{"compound": "SnHf₂PbSe₂S₄", "space_group": "Pmn2₁", "method": "r2SCAN+rVV10", "magnetic moment per atom [μB per atom]": 0.00}
{"compound": "BiAgRaTe₃", "space_group": "Cmcm", "method": "HSE06 hybrid DFT", "theoretical minimum direct band gap [eV]": 1.74, "theoretical band gap with SOC [eV]": 0.52}
{"compound": "(011̄3)-oriented Ac₃O₄ surface", "space_group": "P3̄m1", "method": "r2SCAN meta-GGA", "surface energy γ [J m⁻²]": 0.62}
{"compound": "(100)-oriented Ti₂LaRaO₆ surface", "space_group": "Pm3̄m", "method": "r2SCAN+rVV10", "surface energy γ [J m⁻²]": 1.28}